Simulation summary

MACE-MPA-0 (machine-learned potential) gives titanium monoxide in P-6m2 an energy of formation of -2.45 eV/atom. As measured, TiO (phase not stated) has a formation enthalpy of -519.7 kJ/mol, or -2.693 eV/atom (298 K).